First-principles data

formula & symmetry & system & theory & remark & result \\
\hline
diamond cubic Si & Fd-3m & Sn on Si's site next to interstitial F, net spin 1 μB at charge 0 and 0 μB at charge -1, in a metastable form at charge 0 & DD-r2SCAN & one charge is never the lowest (negative U); such values missed their lab check & relaxation energy in charge state 0, from the equilibrium geometry of charge state -1 0.14 eV; Huang–Rhys factor for lattice relaxation after the charge-state change -1 → 0, evaluated in charge state 0 5.9; effective phonon energy at charge 0, 0/-1 configuration coordinate 24 meV; relaxation energy in charge state -1, from the equilibrium geometry of charge state 0 0.18 eV; Huang–Rhys factor for lattice relaxation after the charge-state change 0 → -1, evaluated in charge state -1 6.7; effective phonon energy at charge -1, 0/-1 configuration coordinate 27 meV \\
AlN & - & Na dopant on an Al site (Na_Al), spin magnetic moments of 3 and 2 μB in charge states +1 and 0, respectively & HISS & the spin is unsure; such values missed their lab check & relaxation energy in charge state +1, from the equilibrium geometry of charge state 0 0.83 eV; Huang–Rhys factor for lattice relaxation after the charge-state change 0 → +1, evaluated in charge state +1 13; effective phonon energy at charge +1, +1/0 configuration coordinate 55 meV; relaxation energy in charge state 0, from the equilibrium geometry of charge state +1 0.88 eV; Huang–Rhys factor for lattice relaxation after the charge-state change +1 → 0, evaluated in charge state 0 13; effective phonon energy at charge 0, +1/0 configuration coordinate 59 meV \\
rutile GeO2 & P42/mnm & vacancy of Ge, net spin 2 μB at charge 0 and 1 μB at charge -1 & DD-r2SCAN & the same atoms are lower as another defect; such values missed their lab check & relaxation energy in charge state 0, from the equilibrium geometry of charge state -1 1.18 eV; Huang–Rhys factor for lattice relaxation after the charge-state change -1 → 0, evaluated in charge state 0 25; effective phonon energy at charge 0, 0/-1 configuration coordinate 40 meV; relaxation energy in charge state -1, from the equilibrium geometry of charge state 0 1.47 eV; Huang–Rhys factor for lattice relaxation after the charge-state change 0 → -1, evaluated in charge state -1 30; effective phonon energy at charge -1, 0/-1 configuration coordinate 43 meV \\
β-Si3N4 & P63/m & C on Si's site next to a vacancy of N, on the N site with 3 Si neighbours at a mean 1.73 Å, net spin 0 μB at charge +1 and 1 μB at charge 0 & r2SCAN & such values missed their lab check & relaxation energy in charge state +1, from the equilibrium geometry of charge state 0 1.14 eV; Huang–Rhys factor for lattice relaxation after the charge-state change 0 → +1, evaluated in charge state +1 13; effective phonon energy at charge +1, +1/0 configuration coordinate 82 meV; relaxation energy in charge state 0, from the equilibrium geometry of charge state +1 0.84 eV; Huang–Rhys factor for lattice relaxation after the charge-state change +1 → 0, evaluated in charge state 0 10; effective phonon energy at charge 0, +1/0 configuration coordinate 73 meV \\